DFT results

DFT-r2SCAN run on Sc5SbP4 (Immm), on the lattice of Y5SbP4 finished: density of states within about 0.2 eV of the Fermi energy = 0.119 states/eV per atom
TM run on Ru2AlSi (Fm-3m, No. 225) finished: density of states within about 0.2 eV of the Fermi energy = 0.420 states/eV per atom, average Fermi velocity = 6.238 10⁵ m/s
HSE03 run on CaNi2AgZn2 (P-3m1, No. 164) finished: density of states within about 0.2 eV of the Fermi energy = 0.436 states/eV per atom
DFT-HSE06 run on HfNbTi2N4 (Cmmm, No. 65) (remark: doubtful: the k-mesh, or the interpolation on it, may be too coarse) finished: density of states within about 0.2 eV of the Fermi energy = 0.362 states/eV per atom
LAK run on L12 TiPd3 (Pm-3m), -1.5% uniaxial strain along [111] (remark: doubtful: the average over energy may be far from the value at the Fermi level itself, and can even change the other way) finished: density of states within about 0.2 eV of the Fermi energy = 0.611 states/eV per atom, average Fermi velocity = 2.117 10⁵ m/s
DFT-PBEsol run on YTiIrZn (F-43m), on the lattice of YScIrZn finished: density of states within about 0.2 eV of the Fermi energy = 0.806 states/eV per atom, average Fermi velocity = 2.664 10⁵ m/s, free-carrier plasma energy averaged over all directions = 3.131 eV, ⟨ρλ⟩ (orientational average) = 15.15 10⁻¹⁶ Ω m²
DFT-HSE06 run on InGa3NAs3 (Pm, No. 6), +1% equibiaxial strain in (010) finished: density of states within about 0.2 eV of the Fermi energy = 0.018 states/eV per atom, strain-induced change in total energy = 2.375 meV/atom, average in-plane normal stress (+ tensile, − compressive) = 1.814 GPa
DFT-PBEsol run on Ag4In (C2/m, No. 12) finished: density of states within about 0.2 eV of the Fermi energy = 0.281 states/eV per atom, polycrystalline shear modulus in the Voigt-Reuss-Hill approximation = 25.17 GPa, Young's modulus (Voigt–Reuss–Hill average) = 70.06 GPa, free-carrier plasma energy averaged over all directions = 8.249 eV, ⟨ρλ⟩ (orientational average) = 9.497 10⁻¹⁶ Ω m², Poisson's ratio (Hill) = 0.392
DFT-HSE06 run on antiperovskite Sc3AlC (Pm-3m, No. 221) finished: density of states within about 0.2 eV of the Fermi energy = 0.092 states/eV per atom
AM05 run on Sr2IrNi2 (Immm, No. 71) finished: density of states within about 0.2 eV of the Fermi energy = 0.676 states/eV per atom
rSCAN run on Cu2Sn3 (P-3m1, No. 164) finished: density of states within about 0.2 eV of the Fermi energy = 0.379 states/eV per atom
DFT-HSE06 run on TiCrC2 (R3m, No. 160) finished: density of states within about 0.2 eV of the Fermi energy = 0.047 states/eV per atom
DFT-PBEsol run on Pt2Si (P4/nmm, No. 129) (remark: doubtful: the average over energy may be far from the value at the Fermi level itself, and can even change the other way) finished: density of states within about 0.2 eV of the Fermi energy = 0.225 states/eV per atom
rSCAN run on Co3Si (P63/mmc, No. 194) finished: density of states within about 0.2 eV of the Fermi energy = 0.930 states/eV per atom
revTPSS run on Ru2Al3 (I4/mmm) finished: density of states within about 0.2 eV of the Fermi energy = 0.274 states/eV per atom
DFT (LDA) run on ordered Ta1.5Nb1.5Ir (R32, No. 155) finished: density of states within about 0.2 eV of the Fermi energy = 0.577 states/eV per atom
HSE12+SOC run on Nb5Mo (Cmmm, No. 65) finished: density of states within about 0.2 eV of the Fermi energy = 0.735 states/eV per atom
DFT-PBEsol run on Ba2SrNa (Pmmm, No. 47), at the lattice parameters of Ba2SrCa finished: density of states within about 0.2 eV of the Fermi energy = 1.154 states/eV per atom, average Fermi velocity = 2.850 10⁵ m/s, free-carrier plasma energy averaged over all directions = 2.579 eV, ⟨ρλ⟩ (orientational average) = 28.16 10⁻¹⁶ Ω m²
DFT-PBEsol run on NbVMn2 (Fm-3m, No. 225), at the lattice parameters of NbVMo2 (remark: doubtful) finished: density of states within about 0.2 eV of the Fermi energy = 0.835 states/eV per atom, average Fermi velocity = 2.888 10⁵ m/s, spin polarization around the Fermi energy = 27.59 %, largest single-site spin moment (m_max) = 1.393 Bohr magnetons
AM05 run on SnCd4Se2Te3 (Cm, No. 8), at the lattice parameters of SnGe4Se2Te3 finished: density of states within about 0.2 eV of the Fermi energy = 0.134 states/eV per atom
DFT-HSE06 run on ordered Sn0.25Si0.75 (Pmma, No. 51), under uniaxial strain of -2% in the [001] direction finished: density of states within about 0.2 eV of the Fermi energy = 0.056 states/eV per atom
HSEsol run on CaTi2Pt2 (I4/mmm) finished: density of states within about 0.2 eV of the Fermi energy = 0.412 states/eV per atom
DFT (LDA) run on Cu5Al (Cmmm, No. 65) finished: density of states within about 0.2 eV of the Fermi energy = 0.294 states/eV per atom
mBEEF run on RhCo3Al4 (P4/mmm, No. 123) finished: density of states within about 0.2 eV of the Fermi energy = 0.422 states/eV per atom
MS2 run on CaAu2Ag2 (I4/mmm, No. 139) finished: density of states within about 0.2 eV of the Fermi energy = 0.349 states/eV per atom
DFT-HSE06 run on RhNi2Ag3 (P4/mmm, No. 123), at the lattice parameters of RhNi2Zn3 finished: density of states within about 0.2 eV of the Fermi energy = 0.254 states/eV per atom, spin polarization around the Fermi energy = -24.72 %, largest single-site spin moment (m_max) = 0.829 Bohr magnetons
HISS run on GeSe2 (I41/amd) finished: density of states within about 0.2 eV of the Fermi energy = 0.265 states/eV per atom
MS2 run on CaAg2In (P4/mmm, No. 123) finished: density of states within about 0.2 eV of the Fermi energy = 0.452 states/eV per atom
r2SCAN+SOC run on Ag3SeF2 (Immm) finished: density of states within about 0.2 eV of the Fermi energy = 0.248 states/eV per atom
HSE12s run on CoRuAu2 (I-4m2, No. 119) finished: density of states within about 0.2 eV of the Fermi energy = 0.320 states/eV per atom, spin polarization around the Fermi energy = -40.19 %, largest single-site spin moment (m_max) = 2.498 Bohr magnetons
SOGGA run on Ta2NiIrPt2Zn2 (C222), -0.8% biaxial strain in the (001) plane finished: density of states within about 0.2 eV of the Fermi energy = 0.595 states/eV per atom, strain-induced change in total energy = 2.682 meV/atom, average in-plane normal stress (+ tensile, − compressive) = -3.675 GPa
DFT-HSE06 run on IrNiCu (I4mm) finished: density of states within about 0.2 eV of the Fermi energy = 0.706 states/eV per atom, average Fermi velocity = 3.883 10⁵ m/s